BaPbW₂O₆ in #225 was studied in RPA@r2SCAN (remark: doubtful: the cell and its end members may not have kept one structure), where its formation energy referenced to the Pm3̄m phases of BaWO₃ and PbWO₃ equals 0.525 meV/atom.